First-principles data

LAK on r2SCAN geometries predicts that Bi-substituted 4H-SiC (P63mc, 6.25% of C atoms replaced, dopant density 3.0×10²¹ cm⁻³) (periodic supercell, dopant charge state q = 0, h site next to 4 Si, undoped r2SCAN cell parameters, site point group 3m, SOC not included) (remark: not checked against measurements; another form is close in energy, and other methods may prefer it; the valence band edge is ill-defined) has a calculated mean energy of the third-lowest majority-spin impurity band in the gap (above the valence band edge) of 1.81 eV, a calculated bottom of the third-lowest majority-spin impurity band in the gap (above the valence band edge) of 1.57 eV, a calculated top of the third-lowest majority-spin impurity band in the gap (above the valence band edge) of 2.32 eV, a filling of the third-lowest majority-spin impurity band in the gap of 80 %, a share on Bi of the third-lowest majority-spin impurity band in the gap of 33 % and a share on Bi's neighbors of the third-lowest majority-spin impurity band in the gap of 23 %.